First-principles data

Crystal & Symmetry & Method & Result \\
\hline
monoclinic MgIn$_{4}$ & No. 5 & r²SCAN & resistivity–mean free path product along the worst axis 15.2 ×10⁻¹⁶ Ω m² \\
cubic CuHgCr$_{4}$S$_{8}$ & No. 216 & r²SCAN & copper site moment -0.20 μ_B; chromium site moment 2.75 μ_B \\